Simulation summary

Au2Cu2SbSn (I4mm, no. 107) was studied in MACE-MPA-0 (machine-learned potential) (remark: without LO-TO splitting), where its highest Γ-point phonon frequency equals 152 cm^-1.

Within r2SCAN meta-GGA, La2MgY (P4mm, no. 99) is found to have a near-Fermi-level density of states (DOS, window half-width ≈ 0.2 eV) of 1.262 states/eV per atom and a ⟨vF⟩ of 2.898 10⁵ m/s.

RbScTe2 (P6_3/mmc, no. 194) was studied in r2SCAN meta-GGA, where its calculated band-gap energy equals 1.22 eV.

Pd2Ti3W (Cmmm, no. 65) (at 1.5 GPa) was studied in DFT (PBEsol), where its volume per atom equals 15.1 A^3/atom.

Within MS2, AlCuTi2 (P4/mmm, no. 123) is found to have a near-Fermi-level density of states (DOS, window half-width ≈ 0.2 eV) of 1.163 states/eV per atom and a ⟨vF⟩ of 2.980 10⁵ m/s.

Sr2MnO4 (I4/mmm) (+2.4% biaxial strain in the (100) plane, other dimensions held) was studied in PBEsol+DMFT (remark: not the ground state), where its largest local d moment surviving at long times in the paramagnet equals 2.970 μ_B and its highest instantaneous on-site magnetic moment of the d electrons equals 3.174 μ_B.

Mn2GaBi3 (P-4m2) was studied in DFT (PBEsol) (remark: without LO-TO splitting), where its highest Γ-point phonon frequency equals 168 cm^-1.

Cd2O8Sn3 (C2/m, no. 12) was studied in HSE06 hybrid DFT, where its average electron effective mass equals 0.26 m_0.